Calculated properties

PET-MAD-S 1.6 (machine-learned potential) run on Y2PTe (R-3m, rhombohedral) finished: shear modulus (Hill average) = 37.83 GPa, Young's modulus (Hill average) = 93.90 GPa, elastic constant C11 = 108.0 GPa, elastic constant C12 = 29.68 GPa, elastic constant C13 = 40.94 GPa, elastic constant C33 = 105.6 GPa
SevenNet-l3i5 (machine-learned potential) run on HfAuAl (P6_3/mmc, hexagonal) finished: shear modulus (Hill average) = 40.62 GPa, Young's modulus (Hill average) = 111.6 GPa, elastic constant C11 = 221.5 GPa, elastic constant C12 = 146.7 GPa, elastic constant C13 = 116.5 GPa, elastic constant C33 = 162.8 GPa
PET-OMat-S (machine-learned potential) run on ordered LiTa0.5Nb0.5O3 (Amm2, orthorhombic) finished: shear modulus (Hill average) = 22.76 GPa, Young's modulus (Hill average) = 61.63 GPa, Poisson's ratio (Hill average) = 0.354, longitudinal speed of sound in a polycrystal = 4.769 km/s, transverse speed of sound in a polycrystal = 2.268 km/s, elastic Debye temperature = 312.2 K
PET-OMAD-S (machine-learned potential) run on CaRh3Ga2 (P6/mmm) finished: shear modulus (Hill average) = 65.74 GPa, Young's modulus (Hill average) = 170.1 GPa, elastic constant C11 = 199.8 GPa, elastic constant C12 = 74.54 GPa, elastic constant C13 = 114.3 GPa, elastic constant C33 = 262.3 GPa
PET-OMat-S (machine-learned potential) run on TiW2Ir (P4_2/mmc, tetragonal) finished: shear modulus (Hill average) = 116.4 GPa, Young's modulus (Hill average) = 303.9 GPa, elastic constant C11 = 482.9 GPa, elastic constant C12 = 149.1 GPa, elastic constant C13 = 158.8 GPa, elastic constant C33 = 439.7 GPa
PBEsol run on Sc3GaAl2N6 (P3m1, trigonal) finished: shear modulus (Hill average) = 64.65 GPa, Young's modulus (Hill average) = 171.5 GPa, elastic constant C11 = 266.6 GPa, elastic constant C12 = 119.6 GPa, elastic constant C13 = 126.0 GPa
rigid-ion Morse (force field) run on ordered Ba0.8Ca0.2O (I4/m, tetragonal) finished: shear modulus (Hill average) = 32.76 GPa, Young's modulus (Hill average) = 83.74 GPa, elastic constant C11 = 131.6 GPa, elastic constant C12 = 38.31 GPa, elastic constant C13 = 20.70 GPa, elastic constant C33 = 143.7 GPa
PBEsol run on KPbIrH6 (P3m1) finished: shear modulus (Hill average) = 9.39 GPa, Young's modulus (Hill average) = 24.11 GPa, elastic constant C11 = 56.37 GPa, elastic constant C12 = 20.30 GPa, elastic constant C13 = 6.51 GPa
MACE-MPA-0 (machine-learned potential) run on ordered Sc1.5Al1.5NO3 (C2/m, monoclinic) finished: shear modulus (Hill average) = 52.01 GPa, Young's modulus (Hill average) = 141.4 GPa, Poisson's ratio (Hill average) = 0.359, longitudinal speed of sound in a polycrystal = 8.022 km/s, transverse speed of sound in a polycrystal = 3.761 km/s, elastic Debye temperature = 567.4 K
MACE-MPA-0 (machine-learned potential) run on LaRh2NiB (P4/mmm, tetragonal) finished: shear modulus (Hill average) = 43.43 GPa, Young's modulus (Hill average) = 118.1 GPa, elastic constant C11 = 243.6 GPa, elastic constant C12 = 97.75 GPa, elastic constant C13 = 88.34 GPa, elastic constant C33 = 224.5 GPa
PBEsol run on In4NP2As (Amm2, orthorhombic) finished: shear modulus (Hill average) = 28.01 GPa, Young's modulus (Hill average) = 74.18 GPa, Poisson's ratio (Hill average) = 0.324, Vickers hardness (empirical estimate) = 4.230 GPa, longitudinal speed of sound in a polycrystal = 4.447 km/s, transverse speed of sound in a polycrystal = 2.269 km/s
PBEsol run on Cs2PdF3Cl (Amm2, orthorhombic) finished: shear modulus (Hill average) = 8.60 GPa, Young's modulus (Hill average) = 21.96 GPa, Poisson's ratio (Hill average) = 0.277, longitudinal speed of sound in a polycrystal = 2.545 km/s, transverse speed of sound in a polycrystal = 1.414 km/s